DFT results

hexagonal La2O3 in P-3m1, Sb on La's site, charge +1, spin 1/2, about C3v symmetry, nucleus: Sb with 4 O at 1.99 Å, part of the defect and with the most spin by HSE06 hybrid DFT (remark: this charge is never the stable one) → quadrupole coupling eQVzz/h of ¹²¹Sb 124 MHz, field-gradient asymmetry η 0.00, net spin on the atom (in its Voronoi cell) 0.374 electrons, net s spin on the atom (in its PAW sphere) 0.173 electrons, net p spin on the atom (in its PAW sphere) 0.084 electrons, net d spin on the atom (in its PAW sphere) 0.018 electrons